crystal  space group  case  theory  theoretical smallest direct gap [eV]
ordered Ge$_{0.5}$Si$_{0.5}$O$_{2}$  Cmmm, orthorhombic  +1.5% uniaxial strain along [100], other dimensions held  PBE0@PBE  5.639